According to RPBE//r2SCAN+rVV10, the reaction Hf* + F* + Hhfac(g) → Hf(hfac)* + HF(g) at the added Hf atom (originally bonded to 6 F) on HfF4(100) with one added HfF4 unit (1.52 nm² surface cell) (remark: not checked against measurements) has a reaction energy of the ligand uptake step of 0.07 eV.
At the r2SCAN+rVV10 level, the reaction C6H13S* + H2O → HexSH + OH* at a full inhibitor layer of hexanethiol (bound by HexSH → C6H13S* + ½ H2; 6.1 per nm²) on bare Cu(111) (1.48 nm² cell) shows a H–S separation at the saddle point for the bond that forms of 1.40 angstrom, a dTS(O–H) of the bond cleaved in the reaction of 1.62 angstrom, a smallest of the 3 scissile sulfur–copper bond distances at the transition state of 2.37 angstrom, a longest sulfur–copper distance in the transition state among the 3 such bonds broken in the reaction of 3.09 angstrom, a TS imaginary frequency (lower bound) of 139 cm⁻¹ and a zero-point correction to the TS energy referenced to the separated reactants of 0.01 eV.
At the LAK on r2SCAN geometries level, an In atom (neighbours O at 2.08, 2.09, 2.10, 2.31, 2.44 and 2.61 Å; nearest metal Ga at 3.11 Å; 6.82 Å from the defect) at an O vacancy holding one H (charge 0; as H on metal; the missing O was bonded to 3 Ga; nearest metals Ga at 1.6 Å, Ga at 1.9 Å, Ga at 2.3 Å, Ga at 3.4 Å and Ga at 3.6 Å) in a-In-Ga-O (cation ratio In:Ga = 1:5) (remark: not checked against measurements; a learned potential made the glass; the isotropic part lacks core polarization; this form is never the stable one in HSE06) shows a ¹¹⁵In isotropic hyperfine coupling constant of 53.0 MHz, a smallest-magnitude eigenvalue of the In-115 hyperfine matrix of 51.3 MHz, a principal value of A(¹¹⁵In) with the second-largest magnitude of 51.6 MHz and a principal value of A(¹¹⁵In) with the largest magnitude of 56.2 MHz.
At the HSE06 on r2SCAN geometries level, an O atom (bonded to 4 Zn; 2.63 Å from the defect) at an O vacancy holding one H (charge -1; as H on metal; the missing O was bonded to 4 Zn; nearest metals Zn at 1.8 Å, Zn at 1.8 Å, Zn at 2.2 Å, Zn at 2.7 Å and Zn at 3.3 Å) in a-Ga-Zn-O (cation ratio Ga:Zn = 1:5) (remark: such values missed their lab check; a learned potential made the glass; metals trap two of the electrons, and in HSE06 such forms are almost never as stable as charge +1) shows a C_Q(¹⁷O) of -2.08 MHz.
At the optB88-vdW//rev-vdW-DF2 level, Ta(NH3)I* → Ta(NH3)* + I* on the N-terminated ε-TaN(10-11) surface (remark: this method puts whole depositions too far uphill) shows a ΔEr (each adsorbed species calculated separately) of 0.01 eV.
According to B2GP-PLYP-D3(BJ)//ωB97X-D3(BJ), the gas-phase dissociative electron attachment e⁻ + OsMe3 → OsMe2 + CH3⁻ (remark: not checked against measurements) has a thermodynamic threshold energy at 0 K of 2.67 eV.
According to r2SCAN+rVV10, polar orthorhombic HfO2 (space group Pca2_1) with 6.25% of the cations replaced by La and 3.12% by W (fully relaxed at zero stress, one Hf29La2WO64 special quasirandom structure, uniform switching path that exchanges the polar and spacer layers) (remark: another path to the same state is lower) has a V‡ per cation site of 35.81 Å³ and a theoretical band gap Eg (at the transition state) of 3.36 eV.
At the r2SCAN+rVV10//rev-vdW-DF2 level, cyclo[C(CH)CCCHCH]* → CHC(C)CHCHC* on Si-terminated NiSi2(111) (remark: the same calculation in rev-vdW-DF2 missed its lab check; the saddle has no imaginary mode on a rigid slab) shows an Ea from the adsorbed reactant of 1.91 eV.
According to harmonic transition-state theory on rev-vdW-DF2, CH2CHC(a) → CHCHC(a) + H(a) on the Al-terminated (110) face of Al3Ta (remark: this method missed its lab check on barriers) has a log₁₀ of the forward rate constant kf (s⁻¹) at 200 °C of 1.8, a log₁₀ of the forward rate constant kf (s⁻¹) at 300 °C of 3.8, a log₁₀ of the forward rate constant kf (s⁻¹) at 400 °C of 5.2 and a log10 of the reverse reaction rate per site in s⁻¹ at unit coverages and 300 °C of 5.3.
According to harmonic transition-state theory on RPBE//rev-vdW-DF2, the surface reaction HCOOH_ads → CHOH_ads + O_ads on single-crystal Ru(0001) has a log₁₀ of the forward rate constant kf (s⁻¹) at 200 °C of 2.6, a log₁₀ of the forward rate constant kf (s⁻¹) at 300 °C of 4.3, a log₁₀ of the forward rate constant kf (s⁻¹) at 400 °C of 5.4, a log10 of the reverse reaction rate per site in s⁻¹ at unit coverages and 300 °C of 3.8 and a log10 of the fraction of gas-phase collisions with the surface that lead to reaction at 300 °C of -10.9.
According to r2SCAN+rVV10, Pca2₁ ZrO2 with 6.25% Ni on cation sites, compensated by vacancies on 3.12% of O sites (σ = 0, single SQS configuration, Zr30Ni2O62) (remark: not checked against measurements) has a lattice constant a of 5.243 angstrom, a lattice constant b of 5.062 angstrom and a unit-cell edge c of 5.095 angstrom.
According to PBEsol on r2SCAN geometries, Ir solute atom at an W lattice site, coherent TB on (112), in W (wolfram) (No. 229) (remark: not checked against measurements) has a ΔE_seg (site adjacent to the fault plane, nearest position, negative = segregation favored) of -0.643 eV and an E_seg at the most stable site near the fault, negative for binding of -0.766 eV.